First-principles data

compound  symmetry  case  method  remark  result
Sc2InYN4  #65  -  PBEsol  doubtful: two programs disagree under PBEsol  harmonic mean of the directional hole effective masses 0.744 mₑ
CaZn4S5  #119  at the lattice parameters of CaZn4Se5  PBEsol  -  computed direct gap Eg,dir 1.568 eV